At the r2SCAN+U level, Be$_{11}$CrO$_{12}$ (P4$_{2}$/mmc, no. 131) shows a shear modulus μ of 143 GPa and an elastic modulus (E) of 351 GPa.
At the r2SCAN, from the elastic constants level, Mg$_{4}$P$_{6}$N$_{12}$Te (I-43m, no. 217) shows a polycrystalline longitudinal sound velocity of 8.88 km s⁻¹, a polycrystalline transverse sound velocity of 4.82 km s⁻¹ and a θ$_{D}$ from the elastic constants C$_{ij}$ of 679 K.
At the Boltzmann equation in r2SCAN+rVV10 level, Au$_{2}$SbAsTe$_{2}$ (P1, no. 1) shows a r2SCAN BTE coherent share of κ$_{lat}$ at room temperature of 1.00 % and a r2SCAN BTE mode-averaged phonon linewidth normalized by frequency at room temperature of 1.10 %.
According to DFT (r2SCAN), Ca$_{7}$YPd$_{8}$ (Pmm2, no. 25) has a ρ$_{ph}$(300 K) along the best-conducting direction (r2SCAN, SOC-corrected where applicable) of 8.11 μΩ cm.
According to r2SCANh, RbAu (Fm-3m) has a calculated bandgap of 2.91 eV.
At the DFT (r2SCAN) level, Nb$_{4}$SiC$_{3}$ MAX phase shows a formation enthalpy of -0.61 eV/atom.
According to Boltzmann equation in the hybrid HSE06, with Ge's mass set to 47.9, TiGe2O6 (P42/mnm) (temperature: 300, grain: 20, mass of: Ge, mass: 47.9) has a coherence fraction κ$_{C}$/κ$_{L}$ at room temperature (HSE06 phonon BTE, one element's mass changed) of 5.31 %, a four-phonon scattering fraction for heat-carrying phonons at room temperature (BTE, HSE06, one element's mass changed) of 3.9 %, a median mean free path for heat conduction at room temperature from the phonon Boltzmann equation with HSE06 and a modified mass for one element of 42.3 nm, a κ$_{lat}$(300 K) along the a axis from the BTE with HSE06 force constants and mass substitution on one element of 17.28 W/m·K, a HSE06 phonon thermal conductivity in the b direction at room temperature from Boltzmann transport theory with one element's mass artificially altered of 17.28 W/m·K and a c-axis κ$_{L}$ at room temperature (HSE06, phonon BTE, one element's mass modified) of 23.73 W/m·K.
According to DFT (r2SCAN), LiVS$_{2}$ (C2/m, no. 12) has a maximum local moment m$_{max}$ of 1.67 μ_B, a μ$_{0M}$ of 0.00 T and an E(lowest non-FM order) − E(FM) of -6.2 meV per magnetic atom.